At the LAK on r2SCAN geometries level, an O atom (bonded to 2 In, 1 Ga and 1 Zn; 3.07 Å from the defect) at an O vacancy holding two H (charge 0; as two H on metals; the missing O was bonded to 2 In and 1 Ga; nearest metals Ga at 1.9 Å, In at 2.0 Å, In at 2.5 Å, Zn at 3.1 Å and Ga at 3.4 Å) in amorphous InGaZnO$_{4}$ quenched at 3 K/ps (remark: such values missed their lab check; a learned potential made the glass) shows a quadrupole coupling C_Q of ¹⁷O of -1.80 MHz.